First-principles data

At the DFT-r2SCAN level, wurtzite GaN with Gd on 16.7% of the cation sites ((0001) film at +1% biaxial strain, one quasi-random Ga40Gd8N48 cell, uniform polarization reversal through the layered hexagonal structure) (remark: not checked against measurements) shows a barrier height for polarization switching of 412.6 meV per formula unit and a total energy change on polarization reversal with the dopant configuration frozen of 3.2 meV per formula unit.
At the HSE06 on r2SCAN+rVV10 geometries level, polar Pca2₁ HfO2 containing B on 12.5% of cation sites together with compensating O-site vacancies on 3.12% of O sites (stress-free, one quasi-random Hf28B4O62 cell, uniform polarization reversal with oxygen crossing the cation planes, through Pbcm) (remark: not checked against measurements) shows a barrier height for polarization switching of 257.0 meV per formula unit.
At the DFT (LDA) level, polar orthorhombic (Pca21) HfO2 with Mg on 3.12% of the cation sites and compensating vacancies on 1.56% of the O sites ((111) film at 0% biaxial strain, one quasi-random Hf31MgO63 cell, uniform polarization reversal with oxygen crossing the cation planes, through Pbcm) (remark: not checked against measurements) shows a barrier height for polarization switching of 161.2 meV per formula unit, a total energy change on polarization reversal with the dopant configuration frozen of -0.1 meV per formula unit and a Ps along c (ΔP/2) of 66.3 μC/cm².
According to DFT (LDA), Pca2₁ ZrO2 with 6.25% Ge on the cation sites ((001) film at -2% biaxial strain, one quasi-random Zr30Ge2O64 cell, uniform polarization reversal through the tetragonal structure) (remark: not checked against measurements) has a barrier height for polarization switching of 24.5 meV per formula unit, a total energy change on polarization reversal with the dopant configuration frozen of 9.6 meV per formula unit and a Ps along c (ΔP/2) of 54.2 μC/cm².
At the DFT-PBEsol level, wurtzite AlN with 8.33% Sc on the cation sublattice ((0001) film at +1% biaxial strain, one quasi-random Al44Sc4N48 cell, lowest unconstrained path found for polarization reversal in 48 formula units) (remark: not checked against measurements) shows a barrier height for polarization switching of 77.8 meV per formula unit.
At the r2SCAN+rVV10 level, wurtzite GaN with 33.3% Sc on the cation sublattice ((0001) film at -1% biaxial strain, one quasi-random Ga32Sc16N48 cell, uniform polarization reversal through the layered hexagonal structure) (remark: not checked against measurements) shows a barrier height for polarization switching of 380.7 meV per formula unit and a total energy change on polarization reversal with the dopant configuration frozen of 0.6 meV per formula unit.
At the DFT (LDA) level, polar orthorhombic (Pca21) HfO2 with Sn on 18.8% of the cation sites (stress-free, one quasi-random Hf26Sn6O64 cell, lowest unconstrained path found for polarization reversal in 32 formula units) (remark: not checked against measurements; the path passes a structure below both polar states; the saddle is unconfirmed; its saddle is one of uniform reversal) shows a barrier height for polarization switching of 63.4 meV per formula unit.
At the DFT-r2SCAN level, polar Pca2₁ ZrO2 containing Y on 6.25% of cation sites together with compensating O-site vacancies on 1.56% of O sites (stress-free, one quasi-random Zr30Y2O63 cell, uniform polarization reversal with oxygen crossing the cation planes, through Pbcm) (remark: not checked against measurements) shows a barrier height for polarization switching of 144.4 meV per formula unit, a total energy change on polarization reversal with the dopant configuration frozen of 2.6 meV per formula unit and a Ps along c (ΔP/2) of 67.9 μC/cm².
According to DFT-PBEsol, cation–anion codoped Pca2₁ Hf0.5Zr0.5O2 (Nb on 6.25% of cation sites, N on 3.12% of anion sites) (stress-free, one quasi-random Hf15Zr15Nb2O62N2 cell, uniform polarization reversal with oxygen crossing the cation planes, through Pbcm) (remark: not checked against measurements) has a barrier height for polarization switching of 147.8 meV per formula unit, a total energy change on polarization reversal with the dopant configuration frozen of 7.1 meV per formula unit and a Ps along c (ΔP/2) of 66.7 μC/cm².
According to DFT-r2SCAN, polar orthorhombic (Pca21) Hf0.5Zr0.5O2 with Gd on 3.12% of the cation sites, Ga on 3.12% of the cation sites and compensating vacancies on 1.56% of the O sites (stress-free, one quasi-random Hf15Zr15GdGaO63 cell, lowest unconstrained path found for polarization reversal in 32 formula units) (remark: not checked against measurements) has a barrier height for polarization switching of 32.5 meV per formula unit.
According to DFT-PBEsol, wurtzite Al0.75Sc0.25N with 8.33% Ga on the cation sublattice ((0001) film at +2% biaxial strain, one quasi-random Al32Sc12Ga4N48 cell, lowest unconstrained path found for polarization reversal in 48 formula units) (remark: not checked against measurements) has a barrier height for polarization switching of 57.6 meV per formula unit.
According to DFT-PBEsol, Pca2₁ Hf0.5Zr0.5O2 with 6.25% Ti on the cation sites ((111) film at -3% biaxial strain, one quasi-random Hf15Zr15Ti2O64 cell, uniform polarization reversal with the polar and spacer layers swapping roles) (remark: not checked against measurements) has a barrier height for polarization switching of 28.2 meV per formula unit, a total energy change on polarization reversal with the dopant configuration frozen of -0.3 meV per formula unit and a Ps along c (ΔP/2) of 61.2 μC/cm².
At the DFT (LDA) level, wurtzite AlN with La on 16.7% of the cation sites, with the dopants confined to every second basal plane (stress-free, Al40La8N48 cell, uniform polarization reversal through the layered hexagonal structure) (remark: not checked against measurements) shows a barrier height for polarization switching of 275.1 meV per formula unit, a total energy change on polarization reversal with the dopant configuration frozen of 0.0 meV per formula unit and a Ps along c (ΔP/2) of 122.9 μC/cm².
According to r2SCAN+rVV10, polar Pca2₁ Hf0.5Zr0.5O2 containing Mg on 3.12% of cation sites together with compensating O-site vacancies on 1.56% of O sites ((001) film at -3% biaxial strain, one quasi-random Zr16Hf15MgO63 cell, lowest unconstrained path found for polarization reversal in 32 formula units) (remark: not checked against measurements; the path passes a structure below both polar states) has a barrier height for polarization switching of 26.0 meV per formula unit.
At the DFT-PBEsol level, polar Pca2₁ ZrO2 containing Pb on 6.25% of cation sites together with compensating O-site vacancies on 3.12% of O sites (stress-free, one quasi-random Zr30Pb2O62 cell, uniform polarization reversal with oxygen crossing the cation planes, through Pbcm) (remark: not checked against measurements) shows a barrier height for polarization switching of 118.5 meV per formula unit, a total energy change on polarization reversal with the dopant configuration frozen of 0.1 meV per formula unit and a Ps along c (ΔP/2) of 62.9 μC/cm².
According to DFT-r2SCAN, polar o-phase HfO2 (Pca2_1) doped with Ca on 3.12% of cation sites, with 1.56% of the O sites vacant for charge compensation and a further 1.56% vacant uncompensated (stress-free, one quasi-random Hf31CaO62 cell, lowest unconstrained path found for polarization reversal in 32 formula units) (remark: not checked against measurements; a path that begins at a vacancy wasn't tried) has a barrier height for polarization switching of 59.9 meV per formula unit.
At the r2SCAN+rVV10 level, polar Pca2₁ HfO2 containing Mg on 6.25% of cation sites together with compensating O-site vacancies on 3.12% of O sites (stress-free, one quasi-random Hf30Mg2O62 cell, uniform polarization reversal through the tetragonal structure) (remark: not checked against measurements; the tetragonal structure is distorted) shows a barrier height for polarization switching of 47.7 meV per formula unit, a total energy change on polarization reversal with the dopant configuration frozen of 3.2 meV per formula unit and a Ps along c (ΔP/2) of 46.4 μC/cm².
At the DFT (LDA) level, Pca2₁ Hf0.5Zr0.5O2 with 6.25% Ge on the cation sites ((001) film at +2% biaxial strain, one quasi-random Hf15Zr15Ge2O64 cell, lowest unconstrained path found for polarization reversal in 32 formula units) (remark: not checked against measurements; the path passes a structure below both polar states; its saddle is one of uniform reversal) shows a barrier height for polarization switching of 2.6 meV per formula unit.
At the r2SCAN+rVV10 level, wurtzite-structure GaN with 12.5% cation-site occupancy by hafnium and 4.17% charge-compensating metal-site vacancies (stress-free, one quasi-random Ga40Hf6N48 cell, lowest unconstrained path found for polarization reversal in 48 formula units) (remark: not checked against measurements) shows a barrier height for polarization switching of 87.6 meV per formula unit.
At the HSE06 on r2SCAN+rVV10 geometries level, polar orthorhombic (Pca21) HfO2 with Y on 3.12% of the cation sites, Gd on 3.12% of the cation sites and compensating vacancies on 1.56% of the O sites (stress-free, one quasi-random Hf30YGdO63 cell, lowest unconstrained path found for polarization reversal in 32 formula units) (remark: not checked against measurements) shows a barrier height for polarization switching of 62.0 meV per formula unit.
According to DFT-r2SCAN, wurtzite GaN with Be on 12.5% of the cation sites and compensating vacancies on 4.17% of the N sites (stress-free, one quasi-random Ga42Be6N46 cell, uniform polarization reversal through the layered hexagonal structure) (remark: not checked against measurements) has a barrier height for polarization switching of 452.8 meV per formula unit, a total energy change on polarization reversal with the dopant configuration frozen of 28.2 meV per formula unit and a Ps along c (ΔP/2) of 128.5 μC/cm².
At the HSE06 on r2SCAN+rVV10 geometries level, Zr-doped polar orthorhombic (Pca2_1) HfO2 with Zr on 25% of cation sites, the dopants filling adjacent cation planes normal to the polar phase's c axis in turn (stress-free, Hf24Zr8O64 cell, uniform polarization reversal with oxygen crossing the cation planes, through Pbcm) (remark: not checked against measurements) shows a barrier height for polarization switching of 191.1 meV per formula unit.
According to DFT-r2SCAN, polar orthorhombic (Pca21) ZrO2 with Y on 6.25% of the cation sites and Nb on 6.25% of the cation sites ((001) film at -2% biaxial strain, one quasi-random Zr28Y2Nb2O64 cell, lowest unconstrained path found for polarization reversal in 32 formula units) (remark: not checked against measurements; the path passes a structure below both polar states) has a barrier height for polarization switching of 28.7 meV per formula unit.
At the HSE06 on r2SCAN+rVV10 geometries level, polar orthorhombic (Pca21) HfO2 with Nb on 3.12% of the cation sites and N on 1.56% of the anion sites (stress-free, one quasi-random Hf31NbO63N cell, lowest unconstrained path found for polarization reversal in 32 formula units) (remark: not checked against measurements) shows a barrier height for polarization switching of 70.5 meV per formula unit.
According to DFT-r2SCAN, polar orthorhombic (Pca21) ZrO2 with Sc on 6.25% of the cation sites and compensating vacancies on 1.56% of the O sites ((001) film at -3% biaxial strain, one quasi-random Zr30Sc2O63 cell, uniform polarization reversal with oxygen crossing the cation planes, through Pbcm) (remark: not checked against measurements) has a barrier height for polarization switching of 104.7 meV per formula unit, a total energy change on polarization reversal with the dopant configuration frozen of 1.4 meV per formula unit and a Ps along c (ΔP/2) of 65.0 μC/cm².
At the DFT-r2SCAN level, HfO2 (Pca2₁) ((111) film at -3% biaxial strain, uniform polarization reversal through the tetragonal structure) (remark: not checked against measurements; the tetragonal structure is distorted) shows a barrier height for polarization switching of 40.6 meV per formula unit and a Ps along c (ΔP/2) of 57.7 μC/cm².
At the DFT (LDA) level, wurtzite Ga0.75Sc0.25N with 2.08% B on the cation sublattice (stress-free, one quasi-random Ga35Sc12BN48 cell, lowest unconstrained path found for polarization reversal in 48 formula units) (remark: not checked against measurements) shows a barrier height for polarization switching of 84.9 meV per formula unit.
At the r2SCAN+rVV10 level, wz-GaN with Sc on 41.7% of all cation sites, ordered into alternate cation layers along c (stress-free, Ga28Sc20N48 cell, uniform polarization reversal through the layered hexagonal structure) (remark: not checked against measurements) shows a barrier height for polarization switching of 152.5 meV per formula unit and a total energy change on polarization reversal with the dopant configuration frozen of 0.1 meV per formula unit.
At the HSE06 on r2SCAN+rVV10 geometries level, Pca2₁ HfO2 with 6.25% Ce on the cation sites ((111) film at -3% biaxial strain, one quasi-random Hf30Ce2O64 cell, uniform polarization reversal through the tetragonal structure) (remark: not checked against measurements) shows a barrier height for polarization switching of 30.0 meV per formula unit.
According to r2SCAN+rVV10, polar Pca2₁ HfO2 containing Ba on 3.12% of cation sites together with compensating O-site vacancies on 1.56% of O sites ((111) film at +3% biaxial strain, one quasi-random Hf31BaO63 cell, uniform polarization reversal with oxygen crossing the cation planes, through Pbcm) (remark: not checked against measurements) has a barrier height for polarization switching of 176.1 meV per formula unit, a total energy change on polarization reversal with the dopant configuration frozen of 1.2 meV per formula unit, a Ps along c (ΔP/2) of 73.2 μC/cm² and an out-of-plane spontaneous polarization of 41.2 μC/cm².
According to r2SCAN+rVV10, wurtzite AlN with 8.33% Lu on the cation sublattice ((0001) film at -1% biaxial strain, one quasi-random Al44Lu4N48 cell, uniform polarization reversal through the layered hexagonal structure) (remark: not checked against measurements) has a barrier height for polarization switching of 481.6 meV per formula unit, a total energy change on polarization reversal with the dopant configuration frozen of 0.3 meV per formula unit and a Ps along c (ΔP/2) of 133.2 μC/cm².
According to DFT (LDA), Pca2₁ ZrO2 with 6.25% Te on the cation sites (stress-free, one quasi-random Zr30Te2O64 cell, uniform polarization reversal through the tetragonal structure) (remark: not checked against measurements) has a barrier height for polarization switching of 50.5 meV per formula unit, a total energy change on polarization reversal with the dopant configuration frozen of 2.1 meV per formula unit and a Ps along c (ΔP/2) of 52.4 μC/cm².